DFT results

intermetallic Pd$_8$AgZn$_2$ in C2/m by PET-OMAD-S (machine-learned potential) => min. optical phonon freq. at Γ (imag. as negative) 87.58 1/cm
TiPdGe in P-62m, Sb substituting for Pd, 16.7% Sb by r²SCAN => density of states N(E) averaged over approximately E$_F$ ± 0.4 eV 0.678 states/eV per atom
intermetallic Y$_3$AgIn$_5$ in P31m, neutral H$_\text{i}$, 27-atom cell, chemical potentials of the pure elements by r²SCAN => defect formation energy -0.01 eV
bismuth fluoride (BiF$_3$) in Cmcm, (110)-oriented surface, 13.7 Å thick film by optPBE-vdW (remark: doubtful: it includes the strain energy of another functional's geometry) => surface formation energy 0.54 J/m²
Ni3GeSi2, (001) film, about 8 Å thick ({101} on the underlying tetragonal axes), with Co for the outermost Ni by HSE12s (remark: doubtful) => E$_{vac}$ − E$_F$ 4.23 eV
ZnP$_2$O$_4$H$_4$ in Pmma, neutral V$_\text{H}$ (site 1 of 2), 44-atom host supercell by r²SCAN+D3(BJ)-ATM => total spin moment per cell 1 μ_B, largest atomic spin magnetic moment 0.109 μ_B
silver bismuth telluride Ag$_3$BiTe$_4$ in Pmn2$_1$, (010)-oriented surface, 15.5 Å thick film by optB86b-vdW => E$_{vac}$ − E$_F$ 5.01 eV
cubic strontium titanium oxide in Pm-3m, La$_\text{Sr}$, substituted fraction x = 1/8 by r²SCAN (remark: doubtful) => ΔE$_{sub}$ -1.11 eV
indium gallium aluminum selenide In$_2$GaAlSe$_6$ in C2/c, (001)-oriented surface, 7.9 Å thick film by GGA-PBEsol => CBM depth below vacuum 4.32 eV
intermetallic Sc$_2$FePt (110) in P4/mmm, 4.5 Å thick film by mBEEF => density of states N(E) averaged over approximately E$_F$ ± 0.2 eV 0.785 states/eV per atom
Ba₂LaRuO₆ in R-3, point defect V(O)⁰, 30-site supercell by r²SCAN (remark: not the ground state) => total spin moment per cell 7 μ_B, largest atomic spin magnetic moment 1.638 μ_B
Zr4PdAg in P4/mmm, neutral Pd-on-Ag antisite, 24-atom cell by r²SCAN+SOC => density of states N(E) averaged over approximately E$_F$ ± 0.4 eV 0.617 states/eV per atom
intermetallic Nb$_2$Ni in I4/mcm, Mo$_\text{Nb}$, substituted fraction x = 1/16 by AM05 => density of states N(E) averaged over approximately E$_F$ ± 0.4 eV 1.078 states/eV per atom
intermetallic ScCoPtGa in F-43m by WC => density of states N(E) averaged over approximately E$_F$ ± 0.2 eV 0.326 states/eV per atom, mean magnitude of the group velocity on the Fermi surface 5.068 10⁵ m/s, spin polarization near E$_F$ 47.10 %, largest atomic spin magnetic moment 0.932 μ_B
europium nickel germanide EuNiGe$_3$ in I4mm by HSE (remark: doubtful: it includes the strain energy of another functional's geometry) => ΔE$_f$ -0.50 eV atom⁻¹
OsSi2 in Cmce, Mn substituting for Os (site 2 of 2), 1 in 8 by r²SCAN => ΔE$_{sub}$ 0.86 eV
Cu$_2$SiSe$_3$ in Cmc2$_1$ by MACE-MPA-0 (machine-learned potential) => ΔE$_f$ -0.29 eV atom⁻¹
hafnium telluride Hf$_3$Te$_2$ in I4/mmm, Co$_\text{Hf}$ (10-fold site), substituted fraction x = 1/15 by r²SCAN (remark: doubtful: it includes the strain energy of another functional's geometry) => ΔE$_{sub}$ 1.04 eV
intermetallic BaCuGa$_3$ (100) in I4mm, 8.8 Å thick film by GGA-PBEsol => calculated band gap 0.00 eV
intermetallic Ni$_3$Cu (100) in Imm2, 7.4 Å thick film by r²SCAN => surface formation energy 2.30 J/m²
hafnium zirconium carbide Hf$_3$ZrC$_2$ in R-3m, Nb$_\text{Hf}$, substituted fraction x = 1/12 by GGA-PBEsol => ΔE$_{sub}$ 0.40 eV
intermetallic SrIrZn$_2$ (10-10) in P6$_3$/mmc, 3.7 Å thick film by r²SCAN+D3(BJ) (remark: doubtful) => E$_{vac}$ − E$_F$ 3.97 eV
yttrium zirconate (Y$_2$Zr$_2$O$_7$) in C2/m, (010)-oriented surface, 4.7 Å thick film by HSE12 => E$_{vac}$ − E$_{VBM}$ 6.43 eV
Nb2Sn3 in Cmce, (110) surface, 11.2 Å film by HSE03 => E$_{vac}$ − E$_F$ 4.45 eV